Calculated properties

HSE run on AgAu2Cs3Sb2 (space group C2/m) finished: ΔEf = -0.50 eV/atom
r²SCAN+U run on B2F2FeO3 (space group Cmc21) finished: ΔEf = -2.58 eV/atom